Computed values

compound	symmetry	method	result
NaUBr4	C2/m	r2SCAN+rVV10 shifted to the HSE06 gap	refractive index at 589 nm (at 31° from c) 1.91; refractive index at 589 nm (at 20° from a) 1.98; refractive index at 589 nm (along b) 2.29
hexagonal N1 S3 Sb3	P63/m	r2SCAN+rVV10 shifted to the HSE06 gap	refractive index at 589 nm (across c) 3.16; refractive index at 589 nm (along c) 2.35